Formula, Symmetry, Method, γ_surf [J/m^2]
tetragonal Al4Bi2InSb3(001) surface, #119, r²SCAN+rVV10, 0.56